| crystal | case | functional | remark | isotropic hyperfine coupling A$_{iso}$ of the ⁷³Ge nucleus [MHz] | ⁷³Ge dipolar hyperfine constant T (A∥ = a$_{iso}$ + 2T) [MHz] |
|---|---|---|---|---|---|
| alpha-Ge | $\mathrm{Cu_{Ge}}$ defect, at the measured lattice, charge 0, spin 1/2, about Cs symmetry, nucleus: Ge with 1 Cu at 2.36 Å and 3 Ge at 2.43 to 2.48 Å, 2.36 Å from the atom with the most spin, mean of 2 alike | PBEsol on HSE06 geometries | probably depends on the cell's size; sensitive to the k-mesh; rough, as it's sensitive to the k-mesh; the isotropic part lacks core polarization | -27.2 | -4.41 |